Relaxed structures from a DFT study of Pd substituting for Cu at the Σ5 (310)[001] symmetric tilt grain boundary in θ-CuAl2

They can include metastable forms and reference structures, such as a clean host or a free molecule. Learned potentials proposed many of the starting structures, and made any amorphous part.

A periodic cell (Al64Cu31Pd), relaxed in r2SCAN:
96
Lattice="12.0028 0 0 0 12.0028 0 0 0 9.5995" pbc="T T T"
Pd 0.001 -0.001 1.198
Cu 6.003 -0.001 1.198
Cu 3.007 3.007 1.198
Cu 8.994 3.007 1.198
Cu 0.001 6.001 1.197
Cu 6.003 6 1.198
Cu 3.007 8.996 1.198
Cu 8.995 8.996 1.197
Al 3.964 0.962 2.397
Al 9.941 0.959 2.417
Al 6.954 2.046 2.399
Al 0.957 2.066 2.418
Al 5.047 3.959 2.397
Al 11.039 3.964 2.398
Al 2.048 5.05 2.399
Al 8.044 5.047 2.398
Al 3.96 6.957 2.397
Al 9.955 6.954 2.398
Al 0.963 8.04 2.397
Al 6.957 8.043 2.397
Al 11.044 9.939 2.418
Al 5.049 9.955 2.398
Al 2.067 11.046 2.421
Al 8.043 11.043 2.397
Cu 6.002 -0.001 3.599
Cu 3.006 3.003 3.596
Cu 9 3.003 3.597
Cu -0.001 6.002 3.598
Cu 6.001 6.001 3.597
Cu 3.005 8.998 3.597
Cu 8.999 9 3.596
Cu 0 0.001 3.671
Al 2.061 0.96 4.804
Al 8.041 0.963 4.799
Al 5.051 2.047 4.797
Al 11.044 2.062 4.808
Al 0.964 3.96 4.797
Al 6.954 3.956 4.796
Al 3.958 5.046 4.797
Al 9.956 5.049 4.796
Al 2.047 6.953 4.795
Al 8.045 6.956 4.796
Al 5.05 8.046 4.798
Al 11.04 8.043 4.798
Al 0.959 9.94 4.804
Al 6.952 9.954 4.796
Al 3.962 11.039 4.798
Al 9.943 11.042 4.806
Cu 0.001 -0.001 5.997
Cu 6.002 -0.001 5.998
Cu 3.005 3.005 5.997
Cu 8.997 3.005 5.998
Cu 0.001 6.001 5.997
Cu 6.003 6.001 5.997
Cu 3.005 8.998 5.998
Cu 8.997 8.998 5.997
Al 3.961 0.961 7.196
Al 9.941 0.958 7.189
Al 6.953 2.046 7.2
Al 0.96 2.061 7.188
Al 5.049 3.956 7.197
Al 11.04 3.96 7.197
Al 2.049 5.05 7.199
Al 8.046 5.047 7.199
Al 3.957 6.954 7.198
Al 9.955 6.952 7.198
Al 0.964 8.041 7.197
Al 6.955 8.045 7.197
Al 11.043 9.94 7.188
Al 5.05 9.955 7.2
Al 2.061 11.042 7.189
Al 8.041 11.039 7.198
Cu 12.001 -0.001 8.323
Cu 6 0 8.397
Cu 3.005 3.003 8.398
Cu 8.999 3.002 8.398
Cu 0 6 8.396
Cu 6.001 6.002 8.398
Cu 3.006 9 8.398
Cu 9.001 8.996 8.398
Al 2.062 0.96 9.575
Al 8.04 0.962 9.598
Al 5.051 2.047 9.597
Al 11.046 2.065 9.577
Al 0.962 3.962 9.597
Al 6.956 3.958 9.596
Al 3.961 5.046 9.597
Al 9.956 5.047 9.596
Al 2.047 6.954 9.597
Al 8.043 6.956 9.597
Al 5.047 8.044 9.598
Al 11.041 8.04 9.597
Al 0.957 9.936 9.576
Al 6.953 9.954 9.596
Al 3.963 11.041 9.598
Al 9.939 11.044 9.574

A periodic cell (Al112Cu55Pd), relaxed in r2SCAN with the first 28 atoms held:
168
Lattice="9.5995 0 0 -2.3999 9.4891 0 0 0 26.7024" pbc="T T T"
Cu 1.197 1.057 0
Cu 3.603 1.057 0
Cu 5.996 1.057 0
Cu 8.403 1.057 0
Al 0 3.394 0
Al 4.8 3.394 0
Al 2.4 5.23 0
Al 7.2 5.23 0
Al 0 6.384 0
Al 4.8 6.384 0
Al 2.4 8.301 0
Al 7.2 8.301 0
Al 0 8.804 1.514
Al 4.8 8.804 1.514
Al 2.4 2.554 1.641
Al 7.2 2.554 1.641
Cu -1.173 4.744 1.987
Cu 1.174 4.744 1.987
Cu 3.627 4.744 1.987
Cu 5.973 4.744 1.987
Cu -1.173 4.744 24.716
Cu 1.174 4.744 24.716
Cu 3.627 4.744 24.716
Cu 5.973 4.744 24.716
Al 2.4 2.554 25.062
Al 7.2 2.554 25.062
Al 0 8.804 25.188
Al 4.8 8.804 25.188
Al 0.001 0.73 2.245
Al 4.8 0.729 2.244
Al 2.399 6.947 2.273
Al 7.2 6.947 2.273
Al -0.004 3.115 3.517
Al 4.795 3.115 3.517
Al -0.003 6.301 3.618
Al 4.797 6.302 3.616
Cu -1.198 8.562 3.787
Cu 1.192 8.561 3.788
Cu 3.601 8.561 3.788
Cu 5.992 8.562 3.788
Al 2.399 1.307 4.076
Al 7.198 1.307 4.076
Al 2.398 4.496 4.215
Al 7.198 4.495 4.214
Al 2.387 6.934 5.378
Al 7.188 6.933 5.376
Al -0.006 0.594 5.459
Al 4.793 0.593 5.46
Cu 1.193 2.83 5.732
Cu 3.591 2.827 5.731
Cu 5.993 2.829 5.731
Cu 8.39 2.828 5.731
Al -0.014 5.074 6.002
Al 4.784 5.074 5.998
Al -0.012 8.284 6.05
Al 4.787 8.284 6.051
Al 2.385 1.195 7.291
Al 7.186 1.197 7.294
Al 2.383 4.406 7.345
Al 7.183 4.407 7.344
Cu -1.22 6.654 7.614
Cu 1.177 6.651 7.616
Cu 3.578 6.652 7.615
Cu 5.977 6.65 7.609
Al 2.38 8.888 7.877
Al 7.178 8.888 7.881
Al 4.785 2.546 7.966
Al -0.017 2.55 7.966
Al -0.03 4.984 9.135
Al 4.772 4.984 9.131
Al -0.025 8.178 9.269
Al 4.777 8.173 9.266
Cu 3.575 0.922 9.549
Cu 1.182 0.923 9.551
Cu 5.984 0.916 9.554
Cu 8.373 0.92 9.553
Al 2.376 3.179 9.728
Al 7.176 3.176 9.727
Al 2.372 6.361 9.833
Al 7.174 6.362 9.827
Al -0.031 2.529 11.07
Al 4.772 2.527 11.082
Al 2.37 8.759 11.096
Al 7.201 8.754 11.091
Cu 1.197 4.728 11.366
Cu 3.544 4.73 11.357
Cu 5.999 4.722 11.351
Cu 8.345 4.738 11.366
Al -0.013 6.92 11.702
Al 4.757 6.92 11.698
Al 2.394 0.694 11.823
Al 7.167 0.696 11.833
Al 0.015 1.196 13.354
Al 4.77 1.182 13.355
Al 2.403 3.102 13.356
Al 7.146 3.106 13.358
Al -0.029 4.211 13.354
Al 4.773 4.314 13.354
Al 2.359 6.072 13.353
Al 7.189 6.078 13.352
Cu -1.149 8.435 13.353
Cu 1.181 8.419 13.352
Cu 3.503 8.412 13.354
Pd 5.983 8.426 13.353
Al 2.392 0.691 14.884
Al 7.164 0.691 14.875
Al -0.015 6.92 15.003
Al 4.754 6.92 15.009
Cu 1.195 4.729 15.34
Cu 3.541 4.732 15.348
Cu 8.342 4.741 15.34
Cu 5.997 4.724 15.356
Al -0.033 2.532 15.637
Al 4.77 2.53 15.625
Al 2.367 8.76 15.612
Al 7.197 8.754 15.616
Al 2.369 6.359 16.874
Al 7.171 6.359 16.881
Al 2.37 3.179 16.979
Al 7.17 3.177 16.981
Cu 5.98 0.916 17.15
Cu 1.178 0.923 17.152
Cu 3.571 0.922 17.156
Cu 8.369 0.921 17.154
Al -0.024 8.18 17.437
Al 4.778 8.175 17.441
Al -0.033 4.984 17.572
Al 4.769 4.985 17.576
Al 4.783 2.547 18.738
Al -0.019 2.55 18.738
Al 2.375 8.888 18.828
Al 7.174 8.888 18.825
Cu 5.975 6.65 19.098
Cu -1.222 6.655 19.092
Cu 1.174 6.65 19.09
Cu 3.576 6.654 19.091
Al 2.381 1.195 19.414
Al 7.182 1.197 19.411
Al 2.384 4.407 19.359
Al 7.184 4.408 19.361
Al -0.019 5.074 20.704
Al 4.78 5.073 20.707
Al -0.012 8.284 20.654
Al 4.787 8.285 20.654
Cu 1.191 2.831 20.972
Cu 3.588 2.826 20.972
Cu 5.991 2.83 20.972
Cu 8.389 2.826 20.972
Al -0.005 0.595 21.244
Al 4.794 0.595 21.243
Al 2.385 6.933 21.327
Al 7.186 6.932 21.33
Al 2.397 4.495 22.488
Al 7.197 4.494 22.488
Al 2.393 1.306 22.627
Al 7.192 1.305 22.627
Cu -1.197 8.561 22.915
Cu 1.193 8.562 22.917
Cu 3.602 8.561 22.914
Cu 5.993 8.563 22.917
Al 0 6.302 23.084
Al 4.8 6.303 23.085
Al -0.004 3.117 23.185
Al 4.795 3.117 23.185
Al 2.399 6.947 24.43
Al 7.199 6.946 24.43
Al 0.003 0.728 24.458
Al 4.801 0.727 24.458

A periodic cell (Al112Cu55Pd), relaxed in r2SCAN with the first 28 atoms held:
168
Lattice="9.5995 0 0 -2.3999 9.4891 0 0 0 26.7024" pbc="T T T"
Cu 1.197 1.057 0
Cu 3.603 1.057 0
Cu 5.996 1.057 0
Cu 8.403 1.057 0
Al 0 3.394 0
Al 4.8 3.394 0
Al 2.4 5.23 0
Al 7.2 5.23 0
Al 0 6.384 0
Al 4.8 6.384 0
Al 2.4 8.301 0
Al 7.2 8.301 0
Al 0 8.804 1.514
Al 4.8 8.804 1.514
Al 2.4 2.554 1.641
Al 7.2 2.554 1.641
Cu -1.173 4.744 1.987
Cu 1.174 4.744 1.987
Cu 3.627 4.744 1.987
Cu 5.973 4.744 1.987
Cu -1.173 4.744 24.716
Cu 1.174 4.744 24.716
Cu 3.627 4.744 24.716
Cu 5.973 4.744 24.716
Al 2.4 2.554 25.062
Al 7.2 2.554 25.062
Al 0 8.804 25.188
Al 4.8 8.804 25.188
Al 0 0.728 2.244
Al 4.801 0.729 2.244
Al 2.399 6.946 2.273
Al 7.197 6.947 2.274
Al -0.006 3.113 3.517
Al 4.795 3.113 3.517
Al -0.004 6.301 3.616
Al 4.796 6.301 3.617
Cu -1.2 8.559 3.787
Cu 1.191 8.561 3.788
Cu 3.599 8.559 3.788
Cu 5.99 8.56 3.791
Al 2.395 1.305 4.074
Al 7.196 1.306 4.076
Al 2.396 4.491 4.215
Al 7.196 4.494 4.215
Al 2.385 6.931 5.377
Al 7.182 6.932 5.378
Al -0.01 0.59 5.46
Al 4.792 0.593 5.459
Cu 1.189 2.824 5.731
Cu 3.587 2.824 5.732
Cu 5.989 2.829 5.733
Cu 8.386 2.825 5.732
Al -0.018 5.072 5.994
Al 4.78 5.074 6
Al -0.017 8.281 6.048
Al 4.78 8.278 6.051
Al 2.379 1.19 7.295
Al 7.177 1.188 7.292
Al 2.38 4.402 7.343
Al 7.178 4.408 7.344
Cu 1.172 6.647 7.609
Cu 3.573 6.648 7.616
Cu 5.968 6.646 7.619
Cu -1.228 6.655 7.61
Al 2.373 8.882 7.877
Al 7.17 8.885 7.88
Al -0.021 2.527 7.967
Al 4.778 2.544 7.97
Al -0.046 4.978 9.1
Al 4.778 4.981 9.146
Al -0.031 8.163 9.269
Al 4.766 8.165 9.279
Cu 5.978 0.912 9.548
Cu 1.178 0.911 9.563
Cu 3.567 0.903 9.554
Cu 8.37 0.906 9.558
Al 2.356 3.163 9.721
Al 7.179 3.166 9.722
Al 2.355 6.379 9.831
Al 7.172 6.367 9.829
Al -0.045 2.514 11.098
Al 4.792 2.502 11.069
Al 7.18 8.746 11.114
Al 2.376 8.763 11.113
Cu 1.112 4.743 11.318
Pd 3.539 4.719 11.412
Cu 6.061 4.719 11.396
Cu 8.348 4.734 11.352
Al -0.036 6.946 11.726
Al 4.796 6.929 11.716
Al 2.375 0.69 11.844
Al 7.186 0.673 11.833
Al -0.024 1.173 13.363
Al 4.795 1.18 13.367
Al 2.333 3.117 13.378
Al 7.25 3.086 13.376
Al 4.821 4.131 13.39
Al -0.025 4.359 13.362
Al 2.377 6.105 13.374
Al 7.167 6.09 13.375
Cu -1.226 8.432 13.363
Cu 1.183 8.435 13.357
Cu 3.577 8.433 13.359
Cu 5.98 8.416 13.36
Al 2.374 0.689 14.868
Al 7.186 0.673 14.881
Al -0.021 6.931 14.99
Al 4.77 6.931 15.002
Cu 3.556 4.74 15.346
Cu 1.209 4.742 15.356
Cu 8.345 4.742 15.362
Cu 5.999 4.75 15.364
Al -0.028 2.542 15.616
Al 2.373 8.764 15.602
Al 7.173 8.758 15.606
Al 4.773 2.537 15.655
Al 2.384 6.372 16.876
Al 7.175 6.372 16.885
Al 2.372 3.183 16.982
Al 7.175 3.182 16.983
Cu 1.179 0.925 17.143
Cu 3.568 0.922 17.148
Cu 5.981 0.924 17.151
Cu 8.372 0.927 17.151
Al -0.023 8.179 17.434
Al 4.778 8.18 17.435
Al -0.02 4.992 17.578
Al 4.774 4.991 17.585
Al -0.013 2.553 18.735
Al 4.786 2.551 18.739
Al 2.376 8.894 18.822
Al 7.175 8.894 18.822
Cu -1.217 6.661 19.095
Cu 1.18 6.658 19.09
Cu 3.581 6.662 19.095
Cu 5.979 6.657 19.097
Al 2.383 1.199 19.409
Al 7.186 1.201 19.411
Al 2.39 4.413 19.361
Al 7.189 4.413 19.362
Al -0.014 5.078 20.705
Al 4.785 5.077 20.705
Al -0.01 8.291 20.654
Al 4.792 8.292 20.655
Cu 1.195 2.833 20.971
Cu 3.593 2.828 20.972
Cu 5.995 2.834 20.975
Cu 8.393 2.831 20.971
Al -0.002 0.596 21.243
Al 4.799 0.596 21.241
Al 2.388 6.937 21.328
Al 7.188 6.937 21.33
Al 2.4 4.497 22.487
Al 7.2 4.499 22.488
Al 2.397 1.307 22.626
Al 7.197 1.307 22.625
Cu -1.196 8.563 22.914
Cu 1.195 8.564 22.916
Cu 3.604 8.563 22.915
Cu 5.995 8.565 22.918
Al 0.001 6.304 23.085
Al 4.802 6.305 23.085
Al -0.002 3.118 23.185
Al 4.798 3.118 23.185
Al 2.399 6.948 24.43
Al 7.2 6.948 24.43
Al 0.003 0.728 24.459
Al 4.802 0.727 24.458

A periodic cell (Al112Cu55Pd), relaxed in r2SCAN with the first 28 atoms held:
168
Lattice="9.5995 0 0 -2.3999 9.4891 0 0 0 26.7024" pbc="T T T"
Cu 1.197 1.057 0
Cu 3.603 1.057 0
Cu 5.996 1.057 0
Cu 8.403 1.057 0
Al 0 3.394 0
Al 4.8 3.394 0
Al 2.4 5.23 0
Al 7.2 5.23 0
Al 0 6.384 0
Al 4.8 6.384 0
Al 2.4 8.301 0
Al 7.2 8.301 0
Al 0 8.804 1.514
Al 4.8 8.804 1.514
Al 2.4 2.554 1.641
Al 7.2 2.554 1.641
Cu -1.173 4.744 1.987
Cu 1.174 4.744 1.987
Cu 3.627 4.744 1.987
Cu 5.973 4.744 1.987
Cu -1.173 4.744 24.716
Cu 1.174 4.744 24.716
Cu 3.627 4.744 24.716
Cu 5.973 4.744 24.716
Al 2.4 2.554 25.062
Al 7.2 2.554 25.062
Al 0 8.804 25.188
Al 4.8 8.804 25.188
Al 0.005 0.735 2.243
Al 4.805 0.738 2.243
Al 2.408 6.955 2.273
Al 7.209 6.952 2.275
Al 0.002 3.118 3.519
Al 4.816 3.123 3.525
Al 0.002 6.315 3.606
Al 4.807 6.314 3.61
Cu -1.183 8.574 3.79
Cu 1.206 8.577 3.79
Cu 3.616 8.578 3.789
Cu 6.008 8.571 3.788
Al 2.42 1.319 4.077
Al 7.223 1.318 4.085
Al 2.409 4.508 4.205
Al 7.213 4.506 4.218
Al 7.214 6.95 5.38
Al 2.409 6.956 5.365
Al 0.017 0.608 5.463
Al 4.815 0.606 5.47
Cu 1.216 2.84 5.714
Cu 3.625 2.845 5.734
Cu 6.025 2.838 5.746
Cu 8.418 2.849 5.753
Al -0.007 5.105 5.99
Al 4.837 5.095 5.992
Al 4.826 8.31 6.046
Al 0.011 8.32 6.054
Al 2.406 4.511 7.192
Al 2.425 1.23 7.307
Al 7.231 1.206 7.31
Al 7.216 4.421 7.372
Cu -1.182 6.674 7.626
Cu 1.211 6.704 7.602
Cu 3.628 6.685 7.588
Cu 6.019 6.663 7.61
Al 2.423 8.908 7.903
Al 7.211 8.9 7.893
Al 0.037 2.578 7.975
Al 4.83 2.564 7.982
Al 0.034 5.027 9.169
Al 4.824 5.038 9.177
Al 0.017 8.157 9.281
Al 4.818 8.163 9.279
Al 2.424 3.362 9.514
Cu 1.218 0.917 9.56
Cu 6.029 0.906 9.566
Cu 8.41 0.942 9.577
Cu 3.609 0.951 9.59
Al 7.255 3.222 9.727
Al 2.45 6.32 9.794
Al 7.207 6.346 9.844
Al 0.029 2.581 11.017
Al 4.937 2.626 10.954
Al 2.465 8.675 11.087
Al 7.031 8.7 11.096
Cu 8.375 4.723 11.401
Cu 1.354 4.799 11.378
Cu 5.988 4.775 11.397
Al 2.334 0.088 11.683
Al 0.012 6.833 11.735
Al 4.668 6.856 11.747
Pd 2.595 2.503 11.808
Al 7.131 0.782 11.899
Al 4.268 4.315 13.003
Al 0.079 1.14 13.331
Al 4.498 1.167 13.277
Al 6.937 3.197 13.309
Al 0.039 4.03 13.322
Al 7.107 6.081 13.329
Cu 5.901 8.455 13.347
Cu -1.314 8.306 13.383
Cu 1.14 8.327 13.427
Cu 3.519 8.47 13.358
Al 2.259 6.113 13.453
Al 2.309 2.851 14.237
Al 7.116 0.74 14.834
Al 2.314 0.336 15.036
Al 4.734 6.926 14.982
Al -0.128 6.862 15.056
Cu 5.896 4.695 15.173
Cu 3.502 4.749 15.325
Cu 8.26 4.661 15.261
Cu 1.102 4.717 15.397
Al 4.745 2.492 15.577
Al 2.387 8.727 15.622
Al 7.047 8.71 15.626
Al -0.094 2.479 15.66
Al 7.112 6.293 16.835
Al 7.088 3.179 16.927
Al 2.325 6.343 16.883
Al 2.333 3.16 17.044
Cu 5.936 0.912 17.132
Cu 1.127 0.873 17.206
Cu 3.538 0.895 17.199
Cu 8.319 0.905 17.154
Al 4.732 8.157 17.435
Al 4.73 4.968 17.52
Al -0.053 8.146 17.461
Al -0.098 4.955 17.573
Al 4.755 2.545 18.728
Al -0.054 2.521 18.751
Al 7.122 8.848 18.835
Al 2.349 8.862 18.834
Cu -1.261 6.623 19.078
Cu 1.141 6.625 19.105
Cu 3.547 6.63 19.089
Cu 5.939 6.612 19.064
Al 7.154 4.376 19.333
Al 2.355 1.166 19.443
Al 7.14 1.177 19.407
Al 2.357 4.407 19.389
Al 4.766 8.265 20.64
Al -0.058 5.058 20.71
Al 4.764 5.064 20.702
Al -0.038 8.254 20.661
Cu 1.168 2.819 20.979
Cu 3.571 2.816 20.97
Cu 5.97 2.821 20.967
Cu 8.364 2.809 20.971
Al -0.02 0.576 21.24
Al 4.779 0.583 21.243
Al 2.366 6.924 21.328
Al 7.158 6.917 21.319
Al 2.388 4.482 22.492
Al 7.186 4.484 22.489
Al 2.377 1.293 22.626
Al 7.178 1.296 22.63
Cu -1.21 8.548 22.915
Cu 1.184 8.557 22.923
Cu 3.592 8.551 22.91
Cu 5.981 8.553 22.912
Al -0.006 6.297 23.086
Al 4.796 6.295 23.082
Al -0.016 3.112 23.19
Al 4.786 3.114 23.186
Al 2.395 6.944 24.431
Al 7.191 6.944 24.431
Al -0.003 0.721 24.457
Al 4.8 0.723 24.458

A slab (Al112Cu55Pd), relaxed in r2SCAN with the first 28 atoms held:
168
Lattice="9.5995 0 0 -2.3999 9.4891 0 0 0 38.23" pbc="T T F"
Cu -1.171 4.779 16.171
Cu 1.175 4.779 16.171
Cu 3.628 4.779 16.171
Cu 5.974 4.779 16.171
Al 2.402 2.585 16.505
Al 7.201 2.585 16.505
Al 0.002 8.845 16.641
Al 4.801 8.845 16.641
Al 0.002 6.408 18.136
Al 4.801 6.408 18.136
Cu 1.198 1.093 18.152
Cu 3.605 1.093 18.152
Cu 5.998 1.093 18.152
Cu 8.405 1.093 18.152
Al 0.002 3.423 18.158
Al 4.801 3.423 18.158
Al 2.402 5.254 18.166
Al 7.201 5.254 18.166
Al 2.402 8.339 18.163
Al 7.201 8.339 18.163
Al 0.002 8.835 19.67
Al 4.801 8.835 19.67
Al 2.402 2.576 19.808
Al 7.201 2.576 19.808
Cu -1.171 4.767 20.154
Cu 1.176 4.767 20.154
Cu 3.628 4.767 20.154
Cu 5.975 4.767 20.154
Al 2.45 0.085 6.488
Al 7.223 0.158 6.485
Al -0.055 6.91 6.545
Al 4.783 6.929 6.558
Cu -1.197 4.749 6.778
Cu 1.187 4.774 6.78
Cu 3.608 4.759 6.77
Cu 5.987 4.771 6.775
Al 2.45 8.746 7.094
Al 7.201 8.728 7.106
Al 4.819 2.631 7.153
Al -0.019 2.652 7.188
Al 2.425 3.231 8.33
Al 7.186 3.235 8.344
Al 2.402 6.339 8.291
Al 7.209 6.339 8.293
Pd 1.221 0.969 8.596
Cu 3.684 0.965 8.602
Cu 6.019 0.981 8.61
Cu 8.342 0.982 8.62
Al 0.037 8.203 8.949
Al 0.01 5.069 9.019
Al 4.809 5.067 9.01
Al 4.806 8.235 8.96
Al -0.005 2.615 10.169
Al 4.818 2.611 10.16
Al 2.422 8.924 10.276
Al 7.204 8.916 10.273
Cu 3.611 6.693 10.544
Cu 6.014 6.696 10.545
Cu -1.19 6.686 10.555
Cu 1.215 6.699 10.554
Al 2.41 4.449 10.749
Al 7.21 4.451 10.765
Al 2.429 1.225 10.873
Al 7.199 1.227 10.883
Al 0.01 5.124 12.144
Al 4.805 5.128 12.141
Al 0.006 8.324 12.112
Al 4.806 8.318 12.112
Cu 1.21 2.885 12.402
Cu 3.605 2.887 12.396
Cu 6.009 2.887 12.401
Cu 8.408 2.881 12.403
Al 0.012 0.636 12.683
Al 4.809 0.642 12.686
Al 2.411 6.971 12.778
Al 7.21 6.97 12.777
Al 2.399 4.539 13.943
Al 7.201 4.538 13.942
Al 2.407 1.353 14.064
Al 7.208 1.352 14.066
Cu -1.192 8.602 14.37
Cu 1.203 8.602 14.364
Cu 3.608 8.602 14.369
Cu 6.003 8.6 14.363
Al 0.004 6.341 14.543
Al 4.803 6.339 14.541
Al 0.006 3.156 14.627
Al 4.804 3.155 14.625
Al 0 0.77 15.909
Al 4.799 0.77 15.908
Al 2.402 6.985 15.892
Al 7.202 6.984 15.892
Al 0.001 0.748 20.407
Al 4.8 0.749 20.407
Al 2.4 6.973 20.434
Al 7.2 6.972 20.434
Al 0.005 3.139 21.677
Al 4.804 3.139 21.677
Al 0.002 6.321 21.791
Al 4.801 6.322 21.791
Cu -1.194 8.582 21.954
Cu 1.199 8.582 21.957
Cu 3.606 8.582 21.954
Cu 5.999 8.582 21.958
Al 2.404 1.329 22.244
Al 7.203 1.329 22.245
Al 2.401 4.531 22.381
Al 7.201 4.531 22.381
Al 0.005 0.618 23.631
Al 4.805 0.618 23.631
Al 2.409 6.957 23.565
Al 7.208 6.956 23.565
Cu 1.207 2.861 23.895
Cu 3.604 2.864 23.893
Cu 6.007 2.862 23.895
Cu 8.403 2.865 23.893
Al 0.005 5.109 24.183
Al 4.805 5.109 24.184
Al 0.004 8.3 24.217
Al 4.803 8.3 24.217
Al 2.409 1.221 25.433
Al 7.21 1.221 25.433
Al 2.407 4.427 25.536
Al 7.207 4.427 25.536
Cu -1.19 6.677 25.813
Cu 1.208 6.677 25.809
Cu 3.61 6.677 25.813
Cu 6.008 6.677 25.809
Al 0.008 2.605 26.124
Al 4.808 2.606 26.124
Al 2.409 8.916 26.051
Al 7.209 8.916 26.051
Al 0.011 5.015 27.34
Al 4.81 5.016 27.339
Al 0.013 8.232 27.452
Al 4.812 8.232 27.452
Cu 1.216 0.98 27.672
Cu 3.607 0.98 27.671
Cu 6.015 0.98 27.672
Cu 8.407 0.98 27.671
Al 2.408 3.214 27.944
Al 7.208 3.214 27.944
Al 2.407 6.379 28.048
Al 7.207 6.379 28.048
Al 0.008 2.53 29.246
Al 4.808 2.53 29.246
Al 2.413 8.839 29.191
Al 7.213 8.839 29.191
Cu -1.187 4.751 29.59
Cu 1.204 4.751 29.588
Cu 3.613 4.751 29.589
Cu 6.004 4.751 29.588
Al 2.411 0.634 29.932
Al 7.21 0.633 29.932
Al 0.007 6.985 29.866
Al 4.806 6.985 29.866
Al 2.407 6.389 31.032
Al 7.207 6.389 31.032
Al 2.413 3.054 31.09
Al 7.213 3.054 31.089
Cu -1.202 8.523 31.421
Cu 1.219 8.522 31.42
Cu 3.598 8.523 31.421
Cu 6.019 8.522 31.42
Al 0.006 1.201 31.631
Al 4.807 1.201 31.63
Al 0.014 3.918 31.705
Al 4.814 3.918 31.704

A slab (Al112Cu55Pd), relaxed in r2SCAN with the first 28 atoms held:
168
Lattice="9.5995 0 0 -2.3999 9.4891 0 0 0 38.23" pbc="T T F"
Cu -1.171 4.779 16.171
Cu 1.175 4.779 16.171
Cu 3.628 4.779 16.171
Cu 5.974 4.779 16.171
Al 2.402 2.585 16.505
Al 7.201 2.585 16.505
Al 0.002 8.845 16.641
Al 4.801 8.845 16.641
Al 0.002 6.408 18.136
Al 4.801 6.408 18.136
Cu 1.198 1.093 18.152
Cu 3.605 1.093 18.152
Cu 5.998 1.093 18.152
Cu 8.405 1.093 18.152
Al 0.002 3.423 18.158
Al 4.801 3.423 18.158
Al 2.402 5.254 18.166
Al 7.201 5.254 18.166
Al 2.402 8.339 18.163
Al 7.201 8.339 18.163
Al 0.002 8.835 19.67
Al 4.801 8.835 19.67
Al 2.402 2.576 19.808
Al 7.201 2.576 19.808
Cu -1.171 4.767 20.154
Cu 1.176 4.767 20.154
Cu 3.628 4.767 20.154
Cu 5.975 4.767 20.154
Al 2.412 0.14 6.517
Al 7.211 0.139 6.517
Al 0.01 6.914 6.588
Al 4.809 6.913 6.588
Cu -1.178 4.746 6.79
Cu 1.202 4.746 6.787
Cu 3.622 4.745 6.79
Cu 6.002 4.746 6.788
Al 2.413 8.76 7.138
Al 7.213 8.76 7.138
Al 0.011 2.614 7.181
Al 4.811 2.614 7.182
Al 2.409 3.212 8.347
Al 7.209 3.212 8.347
Al 2.413 6.339 8.286
Al 7.213 6.339 8.286
Cu 1.214 0.976 8.627
Cu 3.604 0.976 8.627
Cu 6.014 0.976 8.627
Cu 8.404 0.976 8.627
Al 0.016 5.063 9.02
Al 4.816 5.063 9.021
Al 0.011 8.245 8.975
Al 4.811 8.245 8.975
Al 0.004 2.601 10.166
Al 4.804 2.601 10.166
Al 2.41 8.928 10.276
Al 7.21 8.928 10.276
Cu -1.19 6.695 10.546
Cu 1.216 6.696 10.547
Cu 3.61 6.695 10.546
Cu 6.016 6.696 10.547
Al 2.412 4.449 10.758
Al 7.211 4.449 10.758
Al 2.406 1.223 10.88
Al 7.206 1.223 10.88
Al 0.007 5.126 12.143
Al 4.807 5.126 12.142
Al 0.008 8.322 12.115
Al 4.808 8.322 12.114
Cu 1.205 2.884 12.4
Cu 3.602 2.884 12.403
Cu 6.005 2.884 12.399
Cu 8.402 2.884 12.403
Al 0.004 0.636 12.688
Al 4.804 0.636 12.688
Al 2.412 6.973 12.777
Al 7.211 6.973 12.777
Al 2.4 4.539 13.942
Al 7.199 4.539 13.942
Al 2.402 1.349 14.065
Al 7.202 1.349 14.064
Cu -1.194 8.601 14.369
Cu 1.201 8.599 14.368
Cu 3.606 8.601 14.369
Cu 6 8.599 14.368
Al 0.002 6.338 14.54
Al 4.802 6.338 14.54
Al 0.003 3.155 14.627
Al 4.803 3.155 14.627
Al -0.001 0.77 15.908
Al 4.799 0.77 15.908
Al 2.402 6.984 15.893
Al 7.201 6.984 15.893
Al 0.001 0.749 20.407
Al 4.801 0.749 20.406
Al 2.401 6.972 20.434
Al 7.2 6.972 20.434
Al 0.005 3.138 21.679
Al 4.805 3.138 21.677
Al 0.002 6.321 21.791
Al 4.802 6.322 21.79
Cu -1.194 8.582 21.955
Cu 1.2 8.582 21.956
Cu 3.606 8.582 21.955
Cu 6 8.582 21.956
Al 2.403 1.326 22.247
Al 7.205 1.327 22.246
Al 2.402 4.53 22.382
Al 7.202 4.53 22.383
Al 0.004 0.617 23.632
Al 4.806 0.616 23.632
Al 2.412 6.956 23.564
Al 7.21 6.955 23.565
Cu 1.207 2.86 23.899
Cu 3.605 2.863 23.893
Cu 6.008 2.859 23.896
Cu 8.405 2.863 23.897
Al 0.007 5.11 24.184
Al 4.809 5.109 24.181
Al 0.006 8.297 24.216
Al 4.806 8.297 24.217
Al 2.413 1.217 25.435
Al 7.214 1.216 25.44
Al 2.408 4.425 25.537
Al 7.208 4.428 25.536
Cu -1.188 6.679 25.82
Cu 1.213 6.675 25.808
Cu 3.614 6.674 25.817
Cu 6.011 6.677 25.811
Al 0.007 2.595 26.13
Al 4.812 2.6 26.124
Al 2.418 8.915 26.05
Al 7.211 8.918 26.054
Al 0.012 5.01 27.332
Al 4.819 5.011 27.338
Al 0.022 8.235 27.448
Al 4.819 8.223 27.463
Cu 1.217 0.973 27.683
Cu 3.612 0.978 27.666
Cu 6.023 0.973 27.675
Cu 8.413 0.971 27.687
Al 2.411 3.204 27.94
Al 7.213 3.205 27.94
Al 2.412 6.369 28.05
Al 7.206 6.393 28.062
Al 2.429 8.829 29.178
Al 7.223 8.835 29.232
Al 0.008 2.519 29.264
Al 4.814 2.517 29.253
Cu -1.182 4.746 29.568
Cu 1.21 4.735 29.576
Cu 3.622 4.741 29.58
Cu 6.012 4.742 29.583
Al 0.024 6.967 29.845
Al 2.442 0.635 29.925
Al 4.822 6.971 29.882
Al 7.207 0.656 29.951
Al 2.416 3.058 31.102
Al 7.222 3.073 31.104
Al 2.411 6.339 31.062
Al 7.239 6.347 31.096
Cu 1.252 8.503 31.401
Cu 3.564 8.504 31.431
Cu -1.086 8.498 31.453
Pd 6.051 8.551 31.454
Al 4.818 1.203 31.647
Al 0.148 1.226 31.677
Al 4.819 3.94 31.709
Al 0.016 3.966 31.711
